crystal	symmetry	functional	calculated band gap [eV]
Fe2MnGe2	Pmma, no. 51	DFT (r2SCAN)	0.00
La3Ge2Cl	C2/m, no. 12	hybrid DFT (HSE06)	0.00